Y3H4O2 (I4/mmm) by DFT (PBE) → density 4.33 g/cm³, energy above competing phases 66 meV/atom, cohesive energy 4.79 eV/atom, states at Fermi level 0.30 per eV per atom
3R-MoSeS (R3m) by r²SCAN+D4 → density 5.93 g/cm³, energy above competing phases 7 meV/atom
SrMg2As2 (P-3m1) by DFT (r2SCAN) → density 3.80 g/cm³, energy above competing phases -125 meV/atom, cohesive energy 3.35 eV/atom
La2NSeF (P3m1) by DFT (r2SCAN) → density 6.00 g/cm³, energy above competing phases 17 meV/atom, cohesive energy 5.92 eV/atom
rock-salt BaS (Fm-3m) by r²SCAN+rVV10 → density 4.31 g/cm³, energy above competing phases -327 meV/atom, cohesive energy 5.10 eV/atom [observed: density = 4.3 g/cm³ (cubic, 293 K), cohesive energy = 217.6 kcal/mol, or 4.718 eV per atom (experimental atomization energy per formula unit)]
TaNbC2 (P6_3/mmc) by DFT (r2SCAN) → density 11.09 g/cm³, cohesive energy 8.09 eV/atom, states at Fermi level 0.17 per eV per atom
Be4AlC3 (R-3m) by DFT (r2SCAN) → density 2.77 g/cm³, energy above competing phases 141 meV/atom, cohesive energy 5.33 eV/atom, states at Fermi level 0.19 per eV per atom
BaPd3Tl2 (P6mm) by DFT (r2SCAN) → density 10.49 g/cm³, energy above competing phases -27 meV/atom, cohesive energy 3.57 eV/atom, states at Fermi level 0.29 per eV per atom
BeGeN2 (Pmc2_1) by DFT (r2SCAN) → density 4.96 g/cm³, energy above competing phases -162 meV/atom, cohesive energy 5.08 eV/atom
SrZn2 (P6/mmm) by DFT (PBEsol) → density 5.02 g/cm³, states at Fermi level 0.74 per eV per atom
AlB2-type CaSi2 by DFT (r2SCAN) → density 2.62 g/cm³, states at Fermi level 0.527 per eV per atom [observed: CaSi2 (C12, R-3m): density = 2.5 g/cm³]
FeNiP4 (P2_1/c), non-spin-polarized by r²SCAN+rVV10 → density 5.02 g/cm³, cohesive energy 4.41 eV/atom, states at Fermi level 0.145 per eV per atom
LiLuO2 (I4_1/amd) by DFT (r2SCAN) → density 7.50 g/cm³, energy above competing phases 7 meV/atom, cohesive energy 6.07 eV/atom
CuAu-type InGaP2 by r²SCAN+rVV10 → density 4.51 g/cm³, energy above competing phases 28 meV/atom, cohesive energy 3.60 eV/atom
La3Hg4Ge (I4/mcm) by DFT (r2SCAN) → density 9.69 g/cm³, energy above competing phases 24 meV/atom, cohesive energy 2.84 eV/atom, states at Fermi level 0.97 per eV per atom
ScNi2Ga (Fm-3m) by DFT (r2SCAN) → density 7.18 g/cm³, energy above competing phases 26 meV/atom, cohesive energy 4.60 eV/atom, states at Fermi level 0.57 per eV per atom
ScZrI4 (Cm) by r²SCAN+rVV10 → density 5.40 g/cm³, energy above competing phases 61 meV/atom, cohesive energy 3.83 eV/atom
Li2Zr2P3 (R-3m) by DFT (r2SCAN) → density 3.95 g/cm³, energy above competing phases 3 meV/atom, cohesive energy 4.75 eV/atom, states at Fermi level 0.24 per eV per atom
BaAuTl2Bi (I4mm) by DFT (r2SCAN) → density 9.93 g/cm³, cohesive energy 2.88 eV/atom, states at Fermi level 0.263 per eV per atom
ThCuSnH (P3m1) by DFT (r2SCAN) → density 9.55 g/cm³, energy above competing phases -46 meV/atom, cohesive energy 4.43 eV/atom, states at Fermi level 0.01 per eV per atom
NbO(PO4) (C2/m) by DFT (r2SCAN) → density 3.64 g/cm³, energy above competing phases 40 meV/atom, cohesive energy 6.09 eV/atom
CsAlTiO4 (Imm2) by DFT (r2SCAN) → density 3.50 g/cm³, energy above competing phases 13 meV/atom, cohesive energy 5.96 eV/atom
Cd6Se5Br2 (I-4m2) by r²SCAN+D4 → density 5.29 g/cm³, energy above competing phases 19 meV/atom
NbRu (P4/mmm) by DFT (r2SCAN) → density 10.18 g/cm³, energy above competing phases 94 meV/atom, cohesive energy 6.56 eV/atom, states at Fermi level 1.13 per eV per atom
SrAu2Zn3 (P6/mmm) by DFT (PBEsol) → density 9.88 g/cm³, states at Fermi level 0.43 per eV per atom
La(CN2)F (P6_3/mmc) by DFT (r2SCAN) → density 4.24 g/cm³, energy above competing phases 81 meV/atom, cohesive energy 6.22 eV/atom
Tl3OBr (Pnma) by DFT (r2SCAN) → density 8.34 g/cm³, energy above competing phases 57 meV/atom, cohesive energy 2.82 eV/atom
CsPd5SnS2 (P4/mmm) by r²SCAN+rVV10 → density 8.04 g/cm³, energy above competing phases 23 meV/atom, cohesive energy 4.29 eV/atom, states at Fermi level 0.43 per eV per atom
YZnIn6P8 (F-43m) by DFT (r2SCAN) → density 4.40 g/cm³, energy above competing phases 170 meV/atom, cohesive energy 3.33 eV/atom, states at Fermi level 0.47 per eV per atom
Sr4NiAg (Pmc2_1) by DFT (r2SCAN) → density 3.75 g/cm³, energy above competing phases 51 meV/atom, cohesive energy 2.51 eV/atom, states at Fermi level 0.73 per eV per atom
Nb2ReRh (Fm-3m) by DFT (r2SCAN) → density 12.20 g/cm³, cohesive energy 6.73 eV/atom, states at Fermi level 0.662 per eV per atom
Zr3NbN4 (R-3m) by DFT (r2SCAN) → density 7.50 g/cm³, states at Fermi level 0.385 per eV per atom